At the r²SCAN+D3(BJ)-ATM level, Cs2CdS2 in Ibam shows a CBM effective mass of 0.31 m0.